Computed values

monoclinic I3RuY3 (P21/m)
functional: r2SCAN+rVV10
plasma frequency: 0.85 eV
rms Fermi velocity: 1.82 ×10⁵ m/s
resistivity times mean free path: 140 ×10⁻¹⁶ Ω m²
lowest plasma frequency: 0.38 eV
highest plasma frequency: 1.33 eV
resistivity times mean free path along best axis: 62.3 ×10⁻¹⁶ Ω m²

tetragonal Al5Co2CuTi2 (P4/mbm)
functional: DFT-r2SCAN
plasma frequency: 2.33 eV
rms Fermi velocity: 2.89 ×10⁵ m/s
resistivity times mean free path: 28.3 ×10⁻¹⁶ Ω m²
lowest plasma frequency: 2.26 eV
highest plasma frequency: 2.47 eV
resistivity times mean free path along best axis: 23.8 ×10⁻¹⁶ Ω m²

tetragonal Ca4In5La (P4/mmm)
functional: DFT-r2SCAN
plasma frequency: 4.73 eV
rms Fermi velocity: 7.33 ×10⁵ m/s
resistivity times mean free path: 16.9 ×10⁻¹⁶ Ω m²
lowest plasma frequency: 4.19 eV
highest plasma frequency: 4.98 eV
resistivity times mean free path along best axis: 15.9 ×10⁻¹⁶ Ω m²

orthorhombic Ga2Ir5Si (Pbam)
functional: DFT-r2SCAN
plasma frequency: 3.09 eV
rms Fermi velocity: 4.22 ×10⁵ m/s
resistivity times mean free path: 23.1 ×10⁻¹⁶ Ω m²
lowest plasma frequency: 2.35 eV
highest plasma frequency: 4.08 eV
resistivity times mean free path along best axis: 14.1 ×10⁻¹⁶ Ω m²

orthorhombic Al3GeLa2 (Pmm2)
functional: DFT-r2SCAN
plasma frequency: 3.17 eV
rms Fermi velocity: 4.91 ×10⁵ m/s
resistivity times mean free path: 25.3 ×10⁻¹⁶ Ω m²
lowest plasma frequency: 2.79 eV
highest plasma frequency: 3.57 eV
resistivity times mean free path along best axis: 19.5 ×10⁻¹⁶ Ω m²

tetragonal Cu2Si2U (I4/mmm)
functional: DFT-r2SCAN
plasma frequency: 2.68 eV
rms Fermi velocity: 3.12 ×10⁵ m/s
resistivity times mean free path: 24.3 ×10⁻¹⁶ Ω m²
lowest plasma frequency: 2.03 eV
highest plasma frequency: 2.95 eV
resistivity times mean free path along best axis: 20.2 ×10⁻¹⁶ Ω m²

Sc8Zr (Fmm2)
functional: DFT-r2SCAN
plasma frequency: 2.10 eV
rms Fermi velocity: 2.15 ×10⁵ m/s
resistivity times mean free path: 25.6 ×10⁻¹⁶ Ω m²
lowest plasma frequency: 1.65 eV
highest plasma frequency: 2.45 eV
resistivity times mean free path along best axis: 19.6 ×10⁻¹⁶ Ω m²

monoclinic MnTe4V2 (C2/m)
functional: DFT-r2SCAN
plasma frequency: 0.99 eV
rms Fermi velocity: 1.85 ×10⁵ m/s
resistivity times mean free path: 112 ×10⁻¹⁶ Ω m²
lowest plasma frequency: 0.60 eV
highest plasma frequency: 1.27 eV
resistivity times mean free path along best axis: 77.4 ×10⁻¹⁶ Ω m²